Within HSE06 hybrid DFT, Ge on Al's site next to interstitial N in wurtzite AlN [P63mc] (in its lowest form at each charge) (remark: not checked against measurements) is found to have a lowest eigenvalue of the elastic dipole tensor in charge state 0 (positive for lattice expansion) of 9.3 eV, a P_2 (q = 0), elastic dipole tensor eigenvalue with P_1 ≤ P_2 ≤ P_3 (positive for expansion) of 9.9 eV and a largest eigenvalue of the defect force-dipole tensor at charge 0 (positive when the defect expands the lattice) of 23.2 eV.
H at an interstitial site next to H at an interstitial site (H_i–H_i) in 3C-carborundum [F-43m] (lowest-energy configuration for each charge state) was studied in DD-r2SCAN (remark: not checked against measurements), where its lowest eigenvalue of the elastic dipole tensor in charge state 0 (positive for lattice expansion) equals 7.5 eV, its P_2 (q = 0), elastic dipole tensor eigenvalue with P_1 ≤ P_2 ≤ P_3 (positive for expansion) equals 8.3 eV and its largest eigenvalue of the defect force-dipole tensor at charge 0 (positive when the defect expands the lattice) equals 20.4 eV.
Within DD-r2SCAN, a C interstitial (C_i) in C (carbon) [Fd-3m] (lowest-energy configuration for each charge state) is found to have a lowest principal value of the defect elastic dipole, q = +1, Fermi energy at the valence-band maximum (expansion positive) of 9.8 eV, a middle principal elastic dipole moment at charge +1, Fermi level at VBM (sign convention: positive expands the crystal) of 26.1 eV and a maximum eigenvalue of the elastic dipole tensor P_ij for q = +1 and E_F = E_VBM (positive = expansive) of 56.0 eV.
Mn at an interstitial site (Mn_i) in zinc-blende Si0.5Ge0.5 (chemically ordered alloy, most stable configuration at every charge state) was studied in r2SCAN meta-GGA (remark: not checked against measurements), where its lowest principal value of the defect elastic dipole, q = +1, Fermi energy at the valence-band maximum (expansion positive) equals 3.7 eV, its middle principal elastic dipole moment at charge +1, Fermi level at VBM (sign convention: positive expands the crystal) equals 4.9 eV and its maximum eigenvalue of the elastic dipole tensor P_ij for q = +1 and E_F = E_VBM (positive = expansive) equals 4.9 eV.
Within HSE06 hybrid DFT, a substitutional Sn impurity at the Ga site next to F at an interstitial site (Sn_Ga–F_i) in InGaZnO4 (indium gallium zinc oxide) [P2/m] (cation-ordered structure, lowest-energy configuration for each charge state) (remark: not checked against measurements) is found to have a lowest eigenvalue of the elastic dipole tensor in charge state 0 (positive for lattice expansion) of 13.0 eV, a P_2 (q = 0), elastic dipole tensor eigenvalue with P_1 ≤ P_2 ≤ P_3 (positive for expansion) of 17.2 eV and a largest eigenvalue of the defect force-dipole tensor at charge 0 (positive when the defect expands the lattice) of 18.1 eV.
A substitutional Al impurity at the La site next to the O vacancy (AlLa–VO) in A-lanthanum sesquioxide (lowest-energy configuration for each charge state) was studied in DD-r2SCAN (remark: not checked against measurements), where its lowest eigenvalue of the elastic dipole tensor in charge state 0 (positive for lattice expansion) equals -8.9 eV, its P_2 (q = 0), elastic dipole tensor eigenvalue with P_1 ≤ P_2 ≤ P_3 (positive for expansion) equals -8.0 eV and its largest eigenvalue of the defect force-dipole tensor at charge 0 (positive when the defect expands the lattice) equals 2.6 eV.
Within r2SCAN meta-GGA, Mg on Hf's site next to a vacancy of O in HfO2 [Pca21] (in its lowest form at each charge) (remark: not checked against measurements) is found to have a lowest principal value of the defect elastic dipole, q = -2, Fermi energy at the valence-band maximum (expansion positive) of -5.0 eV, a middle principal elastic dipole moment at charge -2, Fermi level at VBM (sign convention: positive expands the crystal) of -2.2 eV and a maximum eigenvalue of the elastic dipole tensor P_ij for q = -2 and E_F = E_VBM (positive = expansive) of 4.1 eV.
Within DD-r2SCAN, F at an interstitial site (F_i) in alpha-quartz silicon(IV) oxide (lowest-energy configuration for each charge state) (remark: not checked against measurements) is found to have a lowest principal value of the defect elastic dipole, q = -1, Fermi energy at the valence-band maximum (expansion positive) of -0.6 eV, a middle principal elastic dipole moment at charge -1, Fermi level at VBM (sign convention: positive expands the crystal) of 7.0 eV and a maximum eigenvalue of the elastic dipole tensor P_ij for q = -1 and E_F = E_VBM (positive = expansive) of 10.6 eV.